Simulation summary

When Na on Cd's site next to a vacancy of Cd in zinc-blende CdTe (F-43m) (charge -1, atom: Cd with 3 Te at 2.76 to 2.78 Å, 5.1 Å from the defect) is calculated with r2SCAN, the ground-state q$_{Bader}$(Cd) is 0.57 e and the defect-induced change in the Bader charge on cadmium is -0.04 e.